First-principles data

| Compound | Symmetry | Functional | Remark | Cell volume per atom [Å3/atom] |
|---|---|---|---|---|
| CoNiSi | P4/nmm | mBEEF | doubtful | 11.1 |